First-principles data

According to LAK on r2SCAN geometries, an In atom (with a share of the trapped electrons; neighbours O at 2.06 and 2.14 Å; nearest metal Zn at 2.56 Å; 2.48 Å from the defect) at an O vacancy holding one H (charge -1; as H on metal; the missing O was bonded to 2 In and 1 Ga; nearest metals Ga at 2.0 Å, In at 2.6 Å, In at 2.9 Å, Ga at 2.9 Å and Zn at 3.3 Å) in amorphous InGaZnO4 of low density (5.53 g/cm³) (remark: such values missed their lab check, which had only other elements; a learned potential made the glass; metals trap two of the electrons, and in HSE06 such forms are almost never as stable as charge +1) has a ¹¹⁵In NQCC (C_Q) of -574 MHz and an asymmetry η_Q of the quadrupole coupling tensor of 0.83.